Calculations on a single adatom of Cu on Ta(110) with one quarter of its top-layer sites taken by Al with DFT-PBEsol (remark: the same calculation in r2SCAN+rVV10 missed its lab check on metal adatoms; the added element's arrangement is assumed) yield an adsorption energy from the free atom (negative if bound) of -3.893 eV. Calculations on the silicon–vacancy complex (Si_Ga–V_Ga) in InGaZnO4 (indium gallium zinc oxide) in P2/m, no. 10 (Ga and Zn ordered in rows, charge -1, spin 1/2, about C1 symmetry, nucleus: Zn with 4 O at 1.91 to 2.01 Å, 2.27 Å from the atom with the most spin) with hybrid DFT (HSE06) (remark: this charge is never the stable one) yield a quadrupole coupling eQVzz/h of ⁶⁷Zn of -15.0 MHz, a field-gradient asymmetry η of 0.59, a net spin on the atom (in its Voronoi cell) of 0.017 electrons, a net s spin on the atom (in its PAW sphere) of -0.007 electrons, a net p spin on the atom (in its PAW sphere) of -0.006 electrons and a net d spin on the atom (in its PAW sphere) of 0.030 electrons. With transition-state theory on rev-vdW-DF2//r2SCAN+rVV10, we obtain for methanethiol adsorbed on methylated amorphous SiO2 (a model of SiOCH), with 2.8 Si-CH3 and 1.4 OH per nm² (1.45 nm² cell) (remark: not checked against measurements; one patch of a glass that a learned potential made; the slab may have a lower form) a Arrhenius activation energy of molecular desorption (250 °C) of 0.43 eV, a log10 of the rate constant of molecular desorption in s⁻¹ (150 °C) of 10.4, a log10 of the rate constant of molecular desorption in s⁻¹ (250 °C) of 11.4, a log10 of the rate constant of molecular desorption in s⁻¹ (350 °C) of 12.0 and a log10 of the rate constant of molecular desorption in s⁻¹ (450 °C) of 12.5. Calculations on Ce-alloyed polar Pca2₁ Hf0.5Zr0.5O2 with Ce on 12.5% of cation sites ((001) film, +2% biaxial strain, Hf14Zr14Ce4O64 SQS cell, single domain, axis 1 = long axis, axis 3 ∥ P (fluorite reference)) with DFT (r2SCAN) (remark: not checked against measurements) yield a piezoelectric constant e33 of -2.32 C/m², a piezoelectric constant e31 of -3.63 C/m², a piezoelectric constant e32 of -2.12 C/m², a piezoelectric constant e15 of -0.62 C/m² and a piezoelectric constant e24 of 0.40 C/m². Calculations on [Ti(C4H4O6)(OH)2(H2O)2] = [Ti(C4H3O6)(OH)2(H2O)]⁻ + H2O + H⁺ in water (ligand, in any protonation state: L-tartrate) with r2SCAN-D4/SMD//B3LYP-D4 with no outer waters and a literature proton hydration energy (remark: the same calculation in ωB97M-V/SMD missed its lab check; the method's mean absolute error on like measurements is 4.0 log units) yield a pKa at 25 °C of 0.6. Calculations on the gas-phase oxidative addition Mo(CH2CHCH2)Cp(CO) + H2O → MoH(CH2CHCH2)Cp(OH)(CO) with ωB97X-D3(BJ) yield an activation entropy at 298 K and 1 bar (from separated reactants, singlet path) of -161.7 J/(mol K) and a zero-point contribution to the activation enthalpy (from separated reactants, singlet path) of 0.0 kJ/mol. Calculations on an interstitial N2 molecule in 1:2:1 amorphous In-Ga-Zn oxide (ratio In:Ga:Zn) (at a site beside a void where it rests at charge 0 as an N2 molecule, with N bonded to In at 2.53 Å, and N bonded to In at 2.50 Å, Fermi level at the conduction band minimum, against N2 gas) with HISS (remark: a learned potential made the glass; not checked against measurements; without dispersion; one site in one model) yield a formation energy (charge 0) of 0.82 eV. Calculations on gaseous Ru(allyl)I(CO) (name: (allyl)(carbonyl)iodoruthenium) with ωB97M-V//ωB97X-D3(BJ) (remark: not checked against measurements; probably a little low, as the bonds to iodine come out too short) yield a vertical electron affinity of 0.98 eV and an anion vertical detachment energy of 2.88 eV. With ωB97M-V/C-PCM//B3LYP-D4, we obtain for Si-F hydrolysis of SiH2(SiH3)-F by H2O (halogen-etched Si cluster model, aqueous) (in neat water with 3 additional explicit waters, associative route) (remark: this method missed its lab check; the change with temperature is unreliable) a log10 of the Eyring rate per bond in s⁻¹ (80 °C, in pure water) of 0.3 and a log10 of the Eyring rate per bond in s⁻¹ (160 °C, in pure water) of 1.2. Calculations on an O atom (bonded to 3 In and 1 Zn; 3.46 Å from the defect) at an O vacancy holding two H (charge +2; as one H on metal and a hydroxyl; the missing O was bonded to 4 In and 1 Zn; nearest metals Zn at 2.0 Å, In at 2.3 Å, In at 2.6 Å, In at 2.7 Å and In at 2.8 Å) in amorphous In-Zn oxide (In:Zn = 5:1) with DFT (r2SCAN) (remark: such values missed their lab check; a learned potential made the glass) yield a quadrupole coupling C_Q of ¹⁷O of -3.23 MHz and a field-gradient asymmetry η of 0.73. Calculations on cubic SiC (3C, F-43m) with 3.12% of the carbon atoms replaced by nitrogen (1.5×10²¹ cm⁻³) (without spin-orbit coupling, periodic arrangement of neutral dopant atoms, undoped bulk r2SCAN cell dimensions) with DFT (r2SCAN) (remark: not checked against measurements) yield a shift of the valence band edge on doping (aligned at the host's cores) of -0.076 eV, a spectral weight kept by the valence band edge of 98 %, a share of the valence band edge on N of 1.1 %, a shift of the conduction band edge on doping (aligned at the host's cores) of -0.066 eV, a spectral weight kept by the conduction band edge of 99 % and a share of the conduction band edge on N of 1.3 %. With scalar-relativistic PBE0, we obtain for an isolated pair of neutral Ca and Re atoms (lowest electronic state found, relative to the separate atoms) (remark: not checked against measurements; lacks spin-orbit coupling, which matters here) an interaction energy (1 Å apart) of 139.3 eV, an interaction energy (1.1 Å apart) of 87.79 eV, an interaction energy (1.2 Å apart) of 56.05 eV, an interaction energy (1.3 Å apart) of 35.49 eV, an interaction energy (1.4 Å apart) of 22.11 eV and an interaction energy (1.5 Å apart) of 13.64 eV.